Within HSE06 on r2SCAN+rVV10 geometries, a stack of α-In2Se3-type In2S3 (fourfold side up), α-In2Se3-type In2S3 (fourfold side down) and α-In2Se3-type In2S3 (fourfold side up) (bottom to top) in AcBbA BcCaB CbAaC stacking (stacking notation starts at the bottom, capitals mark anions) (remark: not checked against measurements) is found to have a mean electrostatic potential at layer 2's atoms minus layer 1's (from the bottom) of 30.4 mV and a mean electrostatic potential at layer 3's atoms minus layer 2's (from the bottom) of -18.3 mV. Within GGA-PBEsol, a single Ru adatom on one layer of pseudomorphic Mo on W(110) (remark: the same calculation in r2SCAN+rVV10 missed its lab check on metal adatoms; the added element's arrangement is assumed) is found to have an adsorption energy from the free atom (negative if bound) of -7.194 eV. Within optB88-vdW//r2SCAN+rVV10, the reaction MoCp2H2 → MoH(C5H5)2* + H* (MoCp2H2 = bis(cyclopentadienyl)dihydridomolybdenum) at a full inhibitor layer of bis(dimethylamino)dimethylsilane (bound by SiMe2(NMe2)2 → SiC6H17N2* + ½ H2; 2.0 per nm²) on bare Mo(110) (1.54 nm² cell) (remark: not checked against measurements; from a constrained structure, not a true saddle; the inhibitors move aside, over an unknown barrier; the top may be a constrained point on the way into the layer) is found to have a transition-state energy (relative to the separated reactants) of 0.80 eV and a shift of the transition-state energy by the inhibitor (inhibited less uninhibited surface, each at its best site) of 3.55 eV. A Zn atom (bonded to 4 O at 1.92 to 2.16 Å) in a-In–Ga–Zn–O with cation ratio In:Ga:Zn = 1:3:2 (non-defective cell, melt-quench realization 5) was studied in HSE06 on r2SCAN geometries (remark: such values missed their lab check; a learned potential made the glass), where its quadrupole coupling C_Q of ⁶⁷Zn equals 24.6 MHz. the reactant complex of the gas-phase reaction HfCp2Cl2 + Si(OH)(CH3)(OSiH3)2 → Hf(OSi(CH3)(OSiH3)2)CpCl2 + CpH (singlet; second reactant: a molecular model of a silanol beside a methyl; surface modeled: a low-k organosilicate) was studied in ωB97X-D3(BJ), where its Hf-C distance (bond that the reaction breaks) equals 2.47 Å, its Hf-C Mayer bond order (bond that the reaction breaks) equals 1.87, its H-O distance (bond that the reaction breaks) equals 0.97 Å, its H-O Mayer bond order (bond that the reaction breaks) equals 0.87, its Hf-O distance (bond that the reaction forms) equals 3.93 Å and its Hf-O Mayer bond order (bond that the reaction forms) equals 0.05. Within rev-vdW-DF2//r2SCAN+rVV10, the reaction [C2H3O2]* + Ru(EtCp)(NC4H4) → EtCp* + [C2H3O2]Ru(NC4H4) (Ru(EtCp)(NC4H4) = (ethylcyclopentadienyl)(pyrrolyl)ruthenium) at a full inhibitor layer of acetic acid (bound by AcOH + NH2* → C2H3O2* + NH3; 4.3 per nm²) on NH2/NH-terminated amorphous Si3N4 (4.3 NH2/nm², 4.3 NH/nm²) (supercell area of 1.16 nm²) (remark: not checked against measurements; from a constrained structure, not a true saddle; its edge-sharing tetrahedra may be unusually reactive; one patch of a glass that a learned potential made; the slab has a lower form) is found to have a transition-state energy (relative to the separated reactants) of 4.70 eV and an activation barrier (from the adsorbed state) of 5.46 eV. The (Si_As + Va_As) complex in zinc-blende gallium arsenide (F-43m) (charge +2, atom: As with 4 Ga at 2.39 to 2.50 Å, 4.0 Å from the defect) was studied in r²SCAN, where its Bader charge of As (ground state) equals -0.66 e and its change in the Bader charge of As (from the perfect crystal) equals 0.01 e. Within ωB97M-V//PBE0-D3(BJ), the gas-phase reaction TiEtCl3 → TiEtCl2 + Cl is found to have a bond dissociation enthalpy at 298 K of 396.5 kJ/mol, a Gibbs energy of reaction at 298 K and 1 bar of 355 kJ/mol, a Gibbs energy of reaction at 500 K and 1 bar of 327 kJ/mol and a Gibbs energy of reaction at 700 K and 1 bar of 299 kJ/mol. cobalt disilicide (CoSi2) (Fm-3m) (fluorite phase, (001)[110] shear deformation with the remaining strain components free to relax) was studied in r²SCAN (remark: the structure may change to another form before the highest stress; past the first instability in r2SCAN), where its distance between the Co-Si neighbours that the load stretches most (at 31.5% shear strain) equals 2.548 Å, its distance between the Co-Si neighbours that the load stretches most (at 35% shear strain) equals 2.597 Å, its distance between the Co-Si neighbours that the load stretches most (at 38.5% shear strain) equals 2.663 Å, its distance between the Co-Si neighbours that the load stretches most (at 40.2% shear strain) equals 2.696 Å and its distance between the Co-Si neighbours that the load stretches most (at 42% shear strain) equals 3.063 Å. the oxygen vacancy near the interface of a HfO2/SiO2 bilayer on (001)-oriented Si0.75Ge0.25 strained to the lattice parameter of Si (0.3 Å into the Si0.75Ge0.25 from interface 1, the upper (001) face of Si0.75Ge0.25 against SiO2, total charge 0, reaction: Si-Si + H2O → Si-OH + H-Si) was studied in HSE06 + transition-state theory with a kT/h prefactor (remark: one path at one site in one model; not checked against measurements), where its log10 of the zero-point-corrected forward rate per second (at 125 °C) equals -26.7, its log10 of the zero-point-corrected forward rate per second (at 400 °C) equals -10.3, its log10 of the zero-point-corrected reverse rate per second (at 125 °C) equals -7.7 and its log10 of the zero-point-corrected reverse rate per second (at 400 °C) equals 1.0. Within r2SCAN+rVV10, monoclinic (P21/c) ZrO2 with Ca on 3.12% of the cation sites and compensating vacancies on 1.56% of the O sites (clamped to the polar phase's (001) plane at 0% biaxial strain, in its own lowest orientation, one quasi-random Zr31CaO63 cell) is found to have a mean Bader charge of Ca of 1.57 e, a mean Bader charge of Zr of 2.68 e and a mean Bader charge of O of -1.34 e. a freestanding (100)-oriented film of θ-phase Al2O3 (C2/m, 6 cation layers thick) (indexed with a = 11.8 Å, b = 2.9 Å, c = 5.6 Å, no adsorbates) was studied in r2SCAN+rVV10 (remark: not checked against measurements; the k-mesh can miss a band edge), where its electron affinity (from the bulk band edge, mean of both faces) equals 1.47 eV.